Within r2SCAN meta-GGA, an In atom (bonded to 6 O; 3.20 Å from the defect) at interstitial H (charge -1; as a hydroxyl; nearest metals Zn at 2.3 Å, Zn at 2.3 Å, Zn at 2.5 Å, In at 2.7 Å and In at 3.1 Å) in amorphous multicomponent oxide with In, Ga and Zn cations in a mole ratio of 4:2:3 (remark: not checked against measurements; a learned potential made the glass; it may ionize in a larger cell; metals trap two of the electrons, and in HSE06 such forms are almost never as stable as charge +1; without the cell's charged background, about 0.2 eV higher per unit of positive charge; with the core hole its sign may differ) is found to have an initial-state In 1s binding-energy shift (relative to its element's mean in the defect-free film) of -0.07 eV and an initial-state In 1s binding-energy shift (relative to the same atom without the defect) of -0.11 eV.
chlorine loss from Al(CH3CH(CH2)CH3)2Cl* to give Al(CH3CH(CH2)CH3)2* and Cl* on aluminum-terminated θ-CuAl2(001) was studied in optB88-vdW//rev-vdW-DF2 (remark: this method puts whole depositions too far uphill), where its reaction energy (each species adsorbed separately) equals 0.23 eV.